1. BaSrZrTiO6 (space group I-4): GGA-PBE (remark: doubtful: it includes the strain energy of another functional's geometry) enthalpy of formation -3.18 eV atom⁻¹